First-principles data

[r2SCAN ΔSCF on r2SCAN+rVV10 geometries] ZnO(0001) (wurtzite, hydroxylated, 5.6 bridging OH/nm²), O atom (in C2H5OZn; bonded to C and Zn) of the adsorbed product of the step O-ZnEt* + N2O → O-Zn(OEt)* + N2 (earlier: ZnEt2 binds at O-H and loses Et as C2H6), adsorbate coverage of 0.92 per nm² (remark: not checked against measurements; the slab has an unscreened polarization field; the product may have lower forms): O 1s binding energy shift relative to O bonded to N in gas-phase N₂O = -8.10 eV, O 1s CLS in the initial-state approximation, relative to O bonded to N in isolated N₂O molecules = -5.50 eV, final-state component ΔE_final of the O 1s shift from O bonded to N in N₂O gas = -2.60 eV
[PBE0-D3(BJ)/SMD//B3LYP-D4] Si–H bond cleavage in the silicon cluster model Si(SiH₃)₃-H by OH⁻ in aqueous solution, 1 extra explicit H2O, etchant concentration 1 mol/L, stepwise via adduct (remark: this method missed its lab check; with so few waters the barrier may be far off): Gibbs free energy of activation ΔG‡ at 25 °C for the greatest climb from the reactants or any previously reached minimum = 49.9 kJ/mol, common logarithm of the transition-state theory (TST) rate per bond per second in 1 molar etchant at 25 °C = 4.1
[GGA-PBEsol] 1L TiOI₂ (NbOI₂-type) with a neutral 180° domain wall, started between two chains, two walls per 4 cells (remark: not checked against measurements; the wall may be at a saddle, and functionals differ widely): wall line energy γDW (negative values indicate a preference for stripes) = 0.66 meV/Å, DW thickness via the steepest gradient between neighbouring rows = 3.9 Å, ratio of the peak polar displacement between domain walls to that of the monodomain layer = 1
[r²SCAN] InGaZnO₄ in the amorphous phase, Zn atom (bonded to 6 O; 3.83 Å from the defect) at an O vacancy with one H 2.4 Å away (charge -1; as H on metal; the missing O was bonded to 3 In and 1 Ga; the metals nearest to the vacant site are Ga at 1.4 Å, In at 1.9 Å, In at 2.1 Å, In at 2.5 Å and Ga at 3.4 Å) (remark: such values missed their lab check; a learned potential made the glass; it may ionize in a larger cell; metals trap two of the electrons, and in HSE06 such forms are almost never as stable as charge +1): ⁶⁷Zn NMR quadrupolar coupling parameter C_Q = 16.2 MHz, asymmetry parameter η of the electric field gradient tensor = 0.35